[GGA-PBEsol] NbSi (Pnma): lowest Γ-point phonon frequency excluding acoustic modes (imaginary reported as negative) = 132.3 1/cm
[MACE-MPA-0 (machine-learned potential)] Cu3Au-type TiPt3: lowest Γ-point phonon frequency excluding acoustic modes (imaginary reported as negative) = 117.7 1/cm